| Formula | Symmetry | System | Method | Remark | Result |
|---|---|---|---|---|---|
| O_i migration along the (101) twin boundary of MnP-structure NiSi | - | - | DFT-PBEsol | not checked against measurements; some host atoms leave their sites in the lowest form | migration barrier (along [010]) 1.40 eV; migration barrier (along [-101]) 1.56 eV; migration barrier in the easiest direction minus the bulk's 0.85 eV; migration barrier in the easiest direction minus the bulk's, plus the segregation energy -0.89 eV |
| trigonal Ni2Al3 | P-3m1, no. 164 | vacancy-assisted sodium migration, on Al's site, paired with a vacancy of Al | DFT (r2SCAN) | not checked against measurements; an upper bound; activation energies built on it missed their lab check | migration barrier (within the (001) plane) 2.20 eV; upper bound on the migration barrier (in all three dimensions) 2.50 eV; top of the highest hop in which the guest moves (above the lowest guest-vacancy pair) 1.78 eV |